{"formula": "rhombohedral Bi2 Cl12 Cs4 Mn1", "sg": "R-3m", "xc": "r2SCAN+U+rVV10", "magnitude of the spin contribution to the manganese magnetic moment in the presence of SOC [μB]": 4.45}
{"formula": "LiGeN", "sg": "P63mc", "xc": "r2SCAN+rVV10", "formation energy from the elements [eV atom⁻¹]": -0.41}
{"formula": "Ca2LaIr2", "sg": "Immm", "xc": "r²SCAN", "mean atomic volume [Å^3/atom]": 24.3}
{"formula": "V3Mn4Si", "sg": "R-3m", "xc": "r²SCAN", "shear modulus of elasticity [GPa]": 90.1, "Young's modulus of elasticity [GPa]": 214, "ν": 0.19, "ρ [g cm⁻³]": 6.33, "bulk modulus B [GPa]": 115, "universal anisotropy index (5G_V/GR + KV/KR − 6)": 0.49}
{"formula": "tetragonal Ge4 In1 Pt3 Sr2", "sg": "P-4m2", "xc": "r²SCAN", "bandwidth of hyperbolic dispersion [eV]": 0.00, "average interband ε₂ between 800 and 2500 nm": 27}
{"formula": "tetragonal Ga2 Ni2 Pd1", "sg": "P4/mbm", "xc": "r²SCAN", "number of electrons in occupied 4p states per Ga atom": 2.4, "centroid of the occupied Ga 4p PDOS (EF = 0) [eV]": -4.10}
{"formula": "PaZrI4", "sg": "Cm", "xc": "r2SCAN+rVV10", "hole effective mass mh* at 18° to the [101] axis [m0]": 2.0, "hole effective mass along [010] [m0]": 2.3, "hole effective mass mh* at 25° to the [10−1] axis [m0]": 4.0}
{"formula": "triclinic Cl6 Cu2 Na2 Tl1", "sg": "P-1", "xc": "HSE", "largest sphere-integrated Cu moment magnitude [μB]": 0.36}
{"formula": "cubic Al3 Ru1 Zr1", "sg": "Pm-3m", "xc": "r²SCAN", "magnitude of CQ(Ru) [MHz]": 37.4, "highest ν_NQR(Ru) [MHz]": 11.2}
{"formula": "tetragonal Co2 Ga1 Ti2", "sg": "P4/mbm", "xc": "r²SCAN", "interband ε2 at 3 eV": 21, "interband ε2 at 5 eV": 9.4}
{"formula": "monoclinic Co1 Hf3 In1", "sg": "P21/m", "xc": "r²SCAN", "DOS at the Fermi level [per eV per atom]": 0.70}
{"formula": "monoclinic Cs1 F6 O1 Re1", "sg": "P21/c", "xc": "r²SCAN", "bulk modulus B0 [GPa]": 15}
{"formula": "tetragonal Hf2 Ni1 Zr1", "sg": "P4/mmm", "xc": "r²SCAN", "real dielectric function ε1(633 nm)": -6.2, "imaginary part of the dielectric function at 633 nm": 21}
{"formula": "TaNb6Ga", "sg": "Pm-3", "xc": "r²SCAN", "reflectance at 450 nm [%]": 59, "reflectance at 550 nm [%]": 62, "reflectance at 633 nm [%]": 62, "reflectance at 650 nm [%]": 63}
{"formula": "monoclinic Cs1 Eu1 F6 Rb2", "sg": "C2/m", "xc": "r²SCAN", "magnitude of CQ(Rb) [MHz]": 11.5, "highest ν_NQR(Rb) [MHz]": 6.64}
{"formula": "orthorhombic Ru3 Y2", "sg": "Cmce", "xc": "r²SCAN", "σ_abs/V for a small spherical nanoparticle in water at λ = 400–700 nm [μm²/μm³]": 10, "σ_abs/V for a small spherical nanoparticle in water at λ = 700–1350 nm [μm²/μm³]": 3.8}
{"formula": "HfTiCu3", "sg": "P4/nmm", "xc": "r²SCAN", "logarithmic volume derivative of the magnetic moment": 0.39, "bulk modulus B [GPa]": 146}
{"formula": "BaScCr2O8", "sg": "P-3m1", "xc": "r2SCAN+U", "mean atomic volume [Å^3/atom]": 16.0}
{"formula": "rhombohedral Co6 Fe1", "sg": "R-3", "xc": "r²SCAN", "number of electrons in occupied 3d states per Fe atom": 6.7, "centroid of the occupied Fe 3d PDOS (EF = 0) [eV]": -3.15, "number of electrons in occupied 3d states per Co atom": 7.7, "centroid of the occupied Co 3d PDOS (EF = 0) [eV]": -3.25}
{"formula": "hexagonal As1 C2 Hf4 In1", "sg": "P-6m2", "xc": "r²SCAN", "mean atomic volume [Å^3/atom]": 16.7}
{"formula": "triclinic Ir3 La5 Mg1 O16", "sg": "P-1", "xc": "r²SCAN", "number of electrons in occupied 5d states per La atom": 1.1, "mean energy of the filled lanthanum 5d states measured from the valence band edge [eV]": -3.84, "number of electrons in occupied 4f states per La atom": 0.2, "mean energy of the filled lanthanum 4f states measured from the valence band edge [eV]": -2.84, "number of electrons in occupied 5d states per Ir atom": 6.3, "mean energy of the filled iridium 5d states measured from the valence band edge [eV]": -4.78}
{"formula": "monoclinic potassium hexachloromolybdate(IV)", "sg": "C2/m", "xc": "r2SCAN+U+rVV10", "magnitude of CQ(Mo) [MHz]": 7.59, "highest ν_NQR(Mo) [MHz]": 2.13}
{"formula": "MoMnFe2", "sg": "F-43m", "xc": "r²SCAN", "lightness (L*)": 81, "CIE a*": 3, "yellowness (b*)": -1, "chroma (C*ab)": 3}
{"formula": "stibnite-type BiSbSe3", "xc": "r2SCAN+rVV10", "E_hull [meV/atom]": 5, "cohesive energy per atom [eV atom⁻¹]": 3.05, "ρ [g cm⁻³]": 6.73, "ΔEf with SOC [eV atom⁻¹]": -0.303}